DFT results

## VW2Si6 in C2/m, (010) surface, 6.7 Å film
GGA-PBEsol results
mean distance to the nearest neighbour: 2.515 Å
distance between the film's outermost nuclei: 4.604 Å
shortest distance between two atoms: 2.481 Å